Simulation summary

Q: What does ωB97M-V//ωB97X-D3(BJ) give for the reaction Co(SiH₃)(CO)₃⁺(g) → Co(CO)₃⁺(g) + SiH₃(g) (remark: not checked against measurements; far from the other functionals; the double hybrid and the other functionals disagree)?
A: The dissociation energy at 0 K is 1.72 eV.

Q: What does ωB97M-V//ωB97X-D3(BJ) give for the gas-phase dissociation SeMe(SMe)⁺ → SeMe + SMe⁺ (remark: not checked against measurements)?
A: The dissociation energy at 0 K is 3.66 eV.

Task: estimate the ωB97M-V//ωB97X-D3(BJ) result for the gas-phase dissociation HfCp(NMe2)⁺ (rearranged) → HfCp⁺ + NMe2 (remark: not checked against measurements; a ground state's spin is unsure; spin-contaminated).
Answer: dissociation energy at 0 K 4.28 eV

Task: estimate the ωB97M-V//ωB97X-D3(BJ) result for the gas-phase dissociation GaMe2(NHMe)⁻ → GaMe(NHMe) + CH3⁻ (remark: not checked against measurements; the ion is at best metastable).
Answer: dissociation energy at 0 K 2.90 eV